{"compound": "amorphous InGaZnO4 quenched at 270 K/ps", "system": "In atom (bonded to 6 O; 2.83 Å from the defect) at interstitial H (charge +1; as a hydroxyl; nearest metals Zn at 2.4 Å, In at 2.6 Å, Ga at 2.6 Å, In at 2.8 Å and In at 2.9 Å)", "method": "r²SCAN", "remark": "not checked against measurements; a learned potential made the glass; without the cell's charged background, about 0.2 eV higher per unit of positive charge; with the core hole its sign may differ", "In 1s binding energy shift without final-state effects, relative to the In average in the defect-free film [eV]": -0.18, "initial-state contribution to the In 1s binding energy shift, referenced to the same atom with no defect present [eV]": 0.18}